Pt7YSi2 in No. 139 | r2SCAN+rVV10 | formation enthalpy -0.9 eV atom⁻¹
double perovskite CaBa2TeO6 | r²SCAN | average volume per atom 15 Å³ per atom
Y2Pt in Pnma | r²SCAN | crystal density 8.20 g/cc | energy relative to the most stable decomposition products -18 meV per atom | atomization energy per atom 5.64 eV atom⁻¹ | N(E_F) 0.93 per eV per atom
GaPd in No. 198 | r2SCAN, harmonic | r2SCAN-calculated lowest optical vibrational frequency at Γ (minus sign for imaginary modes) 98 cm⁻¹ | max. phonon frequency at q = 0 (r2SCAN, without NAC) 231 cm⁻¹ | r2SCAN frequency of the softest cell-doubling mode (imaginary shown as negative) 70 cm⁻¹ | largest imaginary phonon frequency (r2SCAN, given as negative, 0 if none) 0 cm⁻¹ | ω_max (r2SCAN) 237 cm⁻¹ | r2SCAN phonon frequency averaged over all modes 142 cm⁻¹
Sr5W3O14 in Aea2, (010) surface | r²SCAN | γ_surf 0.8 J/m²
rhombohedral Bi2Te3 in R-3m, temperature: 300, grain: 20 | r2SCAN+rVV10 | c-axis κ_lat at 300 K from first-principles Boltzmann transport (r²SCAN) 0.75 W/m-K; vs experiment: thermal conductivity = 0.7 W/(m K) (along c, 300 K, lattice part)
AlMgRbF6 in No. 74 | r2SCAN+rVV10 | crystal density 3.41 g/cc | energy relative to the most stable decomposition products -12 meV per atom | atomization energy per atom 5.07 eV atom⁻¹
V2GdO4 in No. 141 | r²SCAN (remark: without scattering by electrons or spins) | lattice thermal conductivity along the a axis at 300 K from the Boltzmann transport equation with r2SCAN 7.55 W/m-K | κ_L along b at 300 K (r2SCAN, phonon BTE) 7.55 W/m-K | c-axis κ_lat at 300 K from first-principles Boltzmann transport (r²SCAN) 5.99 W/m-K | direction-averaged phonon thermal conductivity of the isotopically pure crystal at 300 K from the Boltzmann transport equation with r2SCAN 7.07 W/m-K | lattice thermal conductivity along the most conductive direction at 300 K (BTE, r2SCAN) 7.55 W/m-K
HgOHF in No. 19 | AMSET without the carriers' screening of phonons (r2SCAN's bands fitted to HSE06's, with spin-orbit coupling) | Fröhlich scattering fraction for holes in the impurity-free crystal at 600 K 95 % | AMSET p-type PF_best/PF_worst at 600 K and the optimal doping for the best axis 4.2 | p-type PF_max (AMSET, best axis, 600 K) 4.0 μW/(cm K²) | AMSET-predicted p-type electrical conductivity at a carrier density of 10¹⁹ cm⁻³ and T = 600 K 1 S/cm | AMSET-calculated mobility at 600 K for a hole concentration of 10¹⁹ cm⁻³ 1 cm2/V·s
Bi2LaO4I in No. 123 | r2SCAN+rVV10 | bulk modulus K 71 GPa
Y3Sb2Te in No. 139 | r²SCAN | average volume per atom 30 Å³ per atom
SrBON in No. 14 | r²SCAN | crystal density 4.17 g/cc | energy relative to the most stable decomposition products 0 meV per atom | atomization energy per atom 6.08 eV atom⁻¹
CoSm2La in No. 62 | r2SCAN, with independent particles | optical constant k of the film at 193 nm 1.77 | Re(ñ) of the film at 193 nm 0.84
Ti11O18 in P1, wavelength: 633, thickness: 10 | r²SCAN | ΔR between polarizations at 633 nm 10 points
Au7Pd3Li2 in No. 69 | the bands' velocities (r2SCAN, with PBEsol's spin-orbit correction) | ħω_p (r²SCAN) 5.44 eV
Mn2PbCl6 in No. 162 | r2SCAN+U+rVV10 | crystal density 3.85 g/cc | energy relative to the most stable decomposition products 18 meV per atom